Calculated properties

formula, space group, system, theory, remark, result
Au₃TaSe₄, No. 215, -, PET-MAD-S 1.6 (machine-learned potential), -, K0 44 GPa
MgHg2ZnTe4, I-42m, -, LDA, -, cell volume per atom 31.9 Å³/atom
InGa₂Al₃Sb₆, No. 156, -2% biaxial strain in the (11-20) plane, LDA, -, cell volume per atom 28.3 Å³/atom
FrTlBr₂, No. 166, -, B3PW91, -, cell volume per atom 45.6 Å³/atom
Y₂B₂O₄SeS, No. 8, -, r²SCAN+D3(BJ), -, average electronic part of the relative permittivity 3.761; orientationally averaged refractive index in the long-wavelength limit 1.939
PbGeP₂, No. 122, -, HSE06, without LO-TO splitting, highest optical phonon frequency at Γ 388 cm^-1
Cs₂SnBrCl₃I₂, No. 42, -, r²SCAN+D3(BJ)-ATM+SOC, -, cell volume per atom 36.6 Å³/atom
Li₃Tl₂Br₅, No. 12, +1% biaxial strain in the (001) plane, r2SCAN, -, static εr 17.0
Mg₃RhCu₂, No. 123, -, LDA, -, electronic DOS in a window of about ±0.2 eV centered on the Fermi energy 0.322 states/eV per atom; GH 42.77 GPa; Hill-averaged Young's modulus 112.0 GPa; elastic stiffness coefficient c11 126.5 GPa; elastic stiffness coefficient c12 93.05 GPa; elastic stiffness coefficient c13 83.14 GPa
ordered HgSe₀.₇₅Te₀.₂₅, No. 8, -, PBEsol, -, K0 46 GPa
ordered Mg₀.₅Cd₀.₅Te, No. 115, +3% biaxial strain in the (001) plane, LDA, -, calculated direct band gap 1.259 eV
RbPBr₆, No. 12, "+3% biaxial strain in the (001) plane, other dimensions held", HSE06, -, calculated band-gap energy 1.61 eV
sanmartinite (ZnWO₄), -, +2.4% uniaxial strain along [001], HSE06, -, calculated direct band gap 4.411 eV
ordered Al₀.₈Ga₀.₂As, No. 44, -, optB88-vdW, -, calculated band-gap energy 1.58 eV
CaCoMnGe2, I-4m2, -, r2SCAN, -, electronic DOS in a window of about ±0.2 eV centered on the Fermi energy 0.688 states/eV per atom; spin polarization P close to the Fermi level -23.04 %; largest on-site spin moment 3.544 Bohr magnetons
NbMnAl₂, No. 44, -, r2SCAN, -, cell volume per atom 14.0 Å³/atom
ZrGeO₄, No. 141, -, MACE-MPA-0 (machine-learned potential), -, GH 76.67 GPa; Hill-averaged Young's modulus 202.6 GPa; elastic stiffness coefficient c11 321.0 GPa; elastic stiffness coefficient c12 69.30 GPa; elastic stiffness coefficient c13 135.8 GPa; elastic stiffness coefficient c33 407.3 GPa
Zn₃ScAlS₆, No. 160, -, HSE06+D3(BJ), -, ΔEf -1.22 eV/atom
SrMgS₂O₈, No. 148, on the lattice of BaMgS2O8, PBE0+SOC, -, calculated direct band gap 8.473 eV
RbHI₂, No. 140, -, EV93, doubtful, harmonic mean of the directional hole effective masses 1.021 m0
Rb₂Te, No. 129, -, SG4, -, ΔEf -0.87 eV/atom
NaMgZnBO₃Br₂, No. 146, -, LDA+U, -, cell volume per atom 19.7 Å³/atom
TaPd₂, No. 71, -1.5% biaxial strain in the (100) plane, HSE06, -, electronic DOS in a window of about ±0.2 eV centered on the Fermi energy 0.439 states/eV per atom; mean Fermi velocity ⟨vF⟩ 5.626 10⁵ m/s; elastic strain energy 4.117 meV per atom; mean in-plane stress (negative in compression) -2.803 GPa
ZrTi₂AlIn₂, No. 139, -, PBEsol, -, electronic DOS in a window of about ±0.4 eV centered on the Fermi energy 0.808 states/eV per atom; GH 59.21 GPa; Hill-averaged Young's modulus 150.6 GPa; elastic stiffness coefficient c11 162.3 GPa; elastic stiffness coefficient c12 84.43 GPa; elastic stiffness coefficient c13 84.35 GPa